Calculated properties

Task: estimate the hybrid DFT (HSE06) result for a Ge dangling bond (backed by two Ge and one O) with P in place of the Ge near the interface of Al2O3 on Ge(001) (depth 0.8 Å in the Ge, upper (001) face against Al2O3, interface 1) (remark: one site in one model).
Answer: net spin magnetic moment in charge state -2 0.00 μB, shortest bond length of the P atom, to Ge, charge state -2 2.301 Å and IAO partial charge on P (charge state -2) -0.27 e

Q: What does HSE06-D3(BJ) on r2SCAN+rVV10 geometries give for a lone O atom on a substrate-free monolayer of hexagonal BN with one vacant N site (the relaxed defect's two sides differ, and one is called the upper, where it lands from below)?
A: The total m_spin is 1 μB and the calculated HOMO–LUMO gap at the Γ point in a periodic sheet of 71 atoms is 2.00 eV.

Task: estimate the hybrid DFT (HSE06) result for In replacing one Sn atom in isolated 1L puckered SnS (remark: such sites, shapes and spins missed their lab check).
Answer: spin magnetic moment per supercell, charge state -1 0.0 μB, nearest-neighbour In–S distance in charge state -1 2.83 Å and q_Bader(In), charge state -1 0.63 e

Q: What does hybrid DFT (HSE06) give for substrate-free 1L h-BN with one adsorbed Sb atom (remark: such sites, shapes and spins missed their lab check)?
A: The spin magnetic moment per supercell, charge state +1 is 2 μB, the nearest-neighbour Sb–N distance in charge state +1 is 2.25 Å, the q_Bader(Sb), charge state +1 is 0.70 e, the spin magnetic moment per supercell, charge state 0 is 3 μB, the spin magnetic moment per supercell, charge state -1 is 2 μB and the nearest-neighbour Sb–B distance in charge state -1 is 3.67 Å.

Task: estimate the hybrid DFT (HSE06) result for oxygen vacancy (V_O) close to the interface between amorphous HfO2 and amorphous InGaZn4O7 (site with 1 Hf, 1 In and 2 Zn neighbors in amorphous InGaZn4O7, 0.9 Å away from interface 2) (remark: one site in one model).
Answer: net spin magnetic moment in charge state 0 0.00 μB and shortest distance between neighboring atoms across the vacancy, Zn-In, charge state 0 2.67 Å

Task: estimate the hybrid DFT (HSE06) result for an O vacancy near the SiO2/4H-SiC(1-100) interface (0.3 Å from interface 2 in a-SiO2, coordinated by 2 Si) (remark: one site in one model).
Answer: net spin magnetic moment in charge state 0 0.00 μB and smallest Si-Si interatomic distance across the vacant site (charge state 0) 2.51 Å

Q: What does hybrid DFT (HSE06) give for Se on P's site in free-standing monolayer phosphorene (remark: such sites, shapes and spins missed their lab check)?
A: The spin magnetic moment per supercell, charge state +1 is 0.0 μB, the nearest-neighbour Se–P distance in charge state +1 is 2.32 Å, the q_Bader(Se), charge state +1 is -0.17 e, the spin magnetic moment per supercell, charge state 0 is 1 μB, the nearest-neighbour Se–P distance in charge state 0 is 2.29 Å and the q_Bader(Se), charge state 0 is -0.25 e.

Task: estimate the hybrid DFT (HSE06) result for a Si vacancy defect near the (110) Si/SiO2 interface (Δz = 6.7 Å into Si from interface 1, site with coordination 4 (all Si)) (remark: one site in one model).
Answer: net spin magnetic moment in charge state 0 0.00 μB and smallest Si-Si interatomic distance across the vacant site (charge state 0) 2.85 Å

Task: estimate the r2SCAN+rVV10 result for one C atom on free-standing monolayer h-BN with a divacancy (TS geometry for crossing the membrane) (remark: the top is a crossing of two spin states, not a saddle).
Answer: total m_spin 2 μB

Task: estimate the hybrid DFT (HSE06) result for V_GaH_3 near the interface of amorphous Al2O3 on amorphous InGaZnO4 (in the amorphous InGaZnO4, 0.4 Å away from interface 1) (remark: one site in one model).
Answer: net spin magnetic moment in charge state 0 0.00 μB

Q: What does hybrid DFT (HSE06) give for an N vacancy near the interface of pseudomorphic Al0.25Ga0.75N on GaN(0001) (d = 6.1 Å into Al0.25Ga0.75N from interface 1, (0001) Ga-face of GaN abutting Al0.25Ga0.75N, NN: 1 Al + 3 Ga) (remark: one site in one model)?
A: The net spin magnetic moment in charge state +3 is 0.00 μB and the smallest Ga-Ga interatomic distance across the vacant site (charge state +3) is 3.92 Å.

Q: What does hybrid DFT (HSE06) give for V_N near the interfaces of Si3N4 on polar-terminated GaN (interface 2 between GaN (N face, (000-1)) and amorphous Si3N4, 1.4 Å into the Si3N4, 3 Si nearest neighbours) (remark: one site in one model)?
A: The net spin magnetic moment in charge state +1 is 0.00 μB and the smallest Si-Si interatomic distance across the vacant site (charge state +1) is 2.38 Å.

Q: What does hybrid DFT (HSE06) give for an O vacancy with added N near the interface of amorphous HfO2 on amorphous InGa3Zn2O8 (2.5 Å into the amorphous InGa3Zn2O8 from interface 1) (remark: one site in one model)?
A: The net spin magnetic moment in charge state +1 is 0.00 μB, the shortest bond length of the N atom, to O, charge state +1 is 1.479 Å and the IAO partial charge on N (charge state +1) is -0.65 e.

Q: What does hybrid DFT (HSE06) give for Ge_S defect in a free-standing 1T-SnS2 monolayer (remark: the same atoms are lower as another defect; such sites, shapes and spins missed their lab check)?
A: The spin magnetic moment per supercell, charge state +2 is 0.0 μB, the nearest-neighbour Ge–S distance in charge state +2 is 2.31 Å, the q_Bader(Ge), charge state +2 is 0.60 e, the spin magnetic moment per supercell, charge state +1 is 1 μB, the nearest-neighbour Ge–S distance in charge state +1 is 2.33 Å and the q_Bader(Ge), charge state +1 is 0.65 e.

Q: What does hybrid DFT (HSE06) give for oxygen-vacancy–nitrogen complex near the amorphous SiO2/amorphous InGaZnO4 interface (model no. 2) (in the amorphous SiO2, 1.7 Å away from interface 1) (remark: one site in one model)?
A: The net spin magnetic moment in charge state -1 is 0.00 μB, the shortest bond length of the N atom, to Si, charge state -1 is 1.623 Å and the IAO partial charge on N (charge state -1) is -1.22 e.

Q: What does hybrid DFT (HSE06) give for an O vacancy with added H near the interface of amorphous Al2O3 on amorphous In3GaZn2O8 (0.4 Å into the amorphous In3GaZn2O8 from interface 1) (remark: one site in one model; the passivant doesn't stay bonded at the defect; its depth differs with its charge)?
A: The net spin magnetic moment in charge state +3 is 0.00 μB, the shortest bond length of the H atom, to O, charge state +3 is 0.960 Å and the IAO partial charge on H (charge state +3) is 0.39 e.

Task: estimate the hybrid DFT (HSE06) result for V_O with 2 added H near the a-Al2O3/a-InGa3Zn2O8 interface (in the amorphous Al2O3, 5.2 Å away from interface 1) (remark: one site in one model).
Answer: net spin magnetic moment in charge state +2 0.00 μB

Q: What does hybrid DFT (HSE06) give for V_N near the interfaces of Si3N4 on polar-terminated Al0.25Ga0.75N (3.3 Å into the Al0.25Ga0.75N from interface 2 (N-face (000-1) Al0.25Ga0.75N against Si3N4), site bonded to 1 Al + 3 Ga) (remark: one site in one model)?
A: The net spin magnetic moment in charge state +2 is 1 μB, the smallest Ga-Ga interatomic distance across the vacant site (charge state +2) is 3.35 Å and the maximum on-site spin moment from Hirshfeld partitioning, on Ga, charge state +2 is 0.20 μB.

Q: What does hybrid DFT (HSE06) give for C_S substitutional impurity in unsupported 2D penta-PdS2 (remark: such sites, shapes and spins missed their lab check)?
A: The spin magnetic moment per supercell, charge state 0 is 0.0 μB, the nearest-neighbour C–S distance in charge state 0 is 1.65 Å, the q_Bader(C), charge state 0 is -0.40 e, the spin magnetic moment per supercell, charge state -1 is 1 μB, the nearest-neighbour C–S distance in charge state -1 is 1.69 Å and the q_Bader(C), charge state -1 is -0.45 e.

Q: What does hybrid DFT (HSE06) give for interstitial H near the interface of amorphous ZrO2 on amorphous Al2O3 (0.6 Å into the amorphous Al2O3 from interface 1, bonded to 1 O at charge +1, bonded to 2 Zr at charge -1) (remark: one site in one model)?
A: The net spin magnetic moment in charge state 0 is 1 μB, the IAO partial charge on H (charge state 0) is 0.04 e and the maximum on-site spin moment from Hirshfeld partitioning, on H, charge state 0 is 0.39 μB.

Task: estimate the hybrid DFT (HSE06) result for Ni substituting for Se in free-standing monolayer InSe (remark: the same atoms are lower as another defect; such sites, shapes and spins missed their lab check).
Answer: spin magnetic moment per supercell, charge state +1 1 μB, nearest-neighbour Ni–In distance in charge state +1 2.72 Å, q_Bader(Ni), charge state +1 -0.09 e, spin magnetic moment per supercell, charge state 0 0.0 μB, nearest-neighbour Ni–In distance in charge state 0 2.53 Å and q_Bader(Ni), charge state 0 -0.23 e

Q: What does hybrid DFT (HSE06) give for two adjacent Se vacancies across the layer in suspended single-layer 1T-SnSe2 (remark: such sites, shapes and spins missed their lab check)?
A: The spin magnetic moment per supercell, charge state +2 is 0.0 μB, the spin magnetic moment per supercell, charge state +1 is 1 μB and the spin magnetic moment per supercell, charge state 0 is 0.0 μB.

Task: estimate the hybrid DFT (HSE06) result for a Ga vacancy near the interface of Al2O3 on GaN(0001) (0.8 Å into the GaN from interface 1 (Ga-face (0001) GaN against Al2O3), site bonded to 3 N + 1 O) (remark: one site in one model; the defect moves or rebonds away from this site).
Answer: net spin magnetic moment in charge state +3 0.00 μB and smallest N-N interatomic distance across the vacant site (charge state +3) 1.11 Å

Task: estimate the hybrid DFT (HSE06) result for an O vacancy near the interface of HfO2/SiO2 on Si(001) (0.1 Å into the amorphous HfO2 from interface 2, the first interface of SiO2 with HfO2, at a site bonded to 2 Hf + 1 Si) (remark: one site in one model; the defect moves or rebonds away from this site).
Answer: net spin magnetic moment in charge state +1 1 μB, shortest distance between neighboring atoms across the vacancy, Si-Hf, charge state +1 3.37 Å and maximum on-site spin moment from Hirshfeld partitioning, on Hf, charge state +1 0.40 μB